{"compound": "RbTlGe2Cl6", "space_group": "R3", "method": "mTASK", "harmonic mean of the directional hole effective masses [mₑ]": 0.328}
{"compound": "monoclinic Y4GeO8", "space_group": "C2/m, no. 12", "method": "r2SCAN+rVV10", "remark": "doubtful", "harmonic mean of the directional hole effective masses [mₑ]": 7.748}
{"compound": "diindium pentatelluride(I)", "space_group": "Cc, no. 9", "method": "rVV10", "remark": "doubtful", "harmonic mean of the directional hole effective masses [mₑ]": 0.934}
{"compound": "YWN3", "space_group": "Pm", "method": "AM05", "harmonic mean of the directional hole effective masses [mₑ]": 0.349}
{"compound": "orthorhombic Ca2MgCdO4", "space_group": "Cmmm, no. 65", "method": "r2SCAN+D3(BJ)-ATM", "remark": "doubtful", "harmonic mean of the directional hole effective masses [mₑ]": 1.100}
{"compound": "cubic NaLi2As", "space_group": "Fm-3m, no. 225", "method": "mBEEF", "harmonic mean of the directional hole effective masses [mₑ]": 0.342}
{"compound": "Cd4PbSTe4", "space_group": "R3m", "method": "TASK", "harmonic mean of the directional hole effective masses [mₑ]": 0.427}
{"compound": "Ba4CaTe5", "space_group": "R-3m", "method": "DFT (PBEsol)", "harmonic mean of the directional hole effective masses [mₑ]": 0.417, "Voigt–Reuss–Hill shear modulus [GPa]": 18.56, "VRH Young's modulus [GPa]": 47.00, "single-crystal elastic constant C11 [GPa]": 56.03, "single-crystal elastic constant C12 [GPa]": 18.30}
{"compound": "tetragonal AgIn2AsS2", "space_group": "I-4m2, no. 119", "method": "r2SCAN meta-GGA", "remark": "doubtful: the gap is so narrow that the bands may be inverted", "harmonic mean of the directional hole effective masses [mₑ]": 0.128}
{"compound": "orthorhombic barium yttrium oxide", "space_group": "Cmcm, no. 63", "method": "DFT (PBEsol)", "remark": "doubtful", "harmonic mean of the directional hole effective masses [mₑ]": 2.574}
{"compound": "orthorhombic KNa2CaH5", "space_group": "Immm, no. 71", "method": "r2SCAN meta-GGA", "remark": "doubtful", "harmonic mean of the directional hole effective masses [mₑ]": 1.564}
{"compound": "rhombohedral CuCNSe", "space_group": "R3m, no. 160", "method": "r2SCAN meta-GGA", "harmonic mean of the directional hole effective masses [mₑ]": 0.532}
{"compound": "tetragonal NaAgCdSnS4", "space_group": "I-4, no. 82", "method": "DFT (PBEsol)", "remark": "doubtful", "harmonic mean of the directional hole effective masses [mₑ]": 0.498}
{"compound": "rhombohedral Pt4Ge4TeS3", "space_group": "R3, no. 146", "method": "r2SCAN+SOC", "harmonic mean of the directional hole effective masses [mₑ]": 0.332, "excess enthalpy over a mechanical mixture of P213 PtGeTe and P213 PtGeS [meV atom⁻¹]": 53.26}
{"compound": "monoclinic Mo2TeSe3", "space_group": "C2/m, no. 12", "method": "HSE06+D3(BJ)", "harmonic mean of the directional hole effective masses [mₑ]": 0.942}
{"compound": "GaAlSTe2", "space_group": "Cc", "method": "AK13", "harmonic mean of the directional hole effective masses [mₑ]": 0.739}
{"compound": "monoclinic AlGaSe3", "space_group": "Cc, no. 9", "method": "DFT (PBEsol)", "harmonic mean of the directional hole effective masses [mₑ]": 0.455, "Voigt–Reuss–Hill shear modulus [GPa]": 14.82, "VRH Young's modulus [GPa]": 37.24, "max. Γ phonon freq. (computed cell) [cm-1]": 420.6, "excess enthalpy over a mechanical mixture of I41md Ga2Se3 and I41md Al2Se3 [meV atom⁻¹]": 2.245, "Voigt-Reuss-Hill Poisson ratio ν_VRH": 0.256}
{"compound": "tetragonal LaSeO", "space_group": "I4/mmm, no. 139", "method": "r2SCAN meta-GGA", "harmonic mean of the directional hole effective masses [mₑ]": 0.668}
{"compound": "rock-salt barium monotelluride", "space_group": "Fm-3m, no. 225", "system": "under 0.5 GPa pressure", "method": "BLYP", "harmonic mean of the directional hole effective masses [mₑ]": 0.375}
{"compound": "Mg2Ga2S2Se3", "space_group": "P-3m1", "method": "r2SCAN+D3(BJ)-ATM", "harmonic mean of the directional hole effective masses [mₑ]": 0.571}
{"compound": "K2BiOF5", "space_group": "I4mm", "method": "r2SCAN meta-GGA", "remark": "doubtful: two programs disagree under PBEsol", "harmonic mean of the directional hole effective masses [mₑ]": 4.935}
{"compound": "orthorhombic Mg3HfTi2Ir3Al3", "space_group": "Imm2, no. 44", "method": "mBEEF", "remark": "doubtful", "harmonic mean of the directional hole effective masses [mₑ]": 0.727}
{"compound": "monoclinic BaSr2Ca2O5", "space_group": "C2/m, no. 12", "method": "r2SCAN+D3(BJ)", "remark": "doubtful", "harmonic mean of the directional hole effective masses [mₑ]": 0.950}
{"compound": "monoclinic Lu2In2Se5S", "space_group": "Cm, no. 8", "method": "r2SCAN+D3(BJ)", "harmonic mean of the directional hole effective masses [mₑ]": 0.436, "Voigt–Reuss–Hill shear modulus [GPa]": 17.74, "VRH Young's modulus [GPa]": 45.72, "Voigt-Reuss-Hill Poisson ratio ν_VRH": 0.288}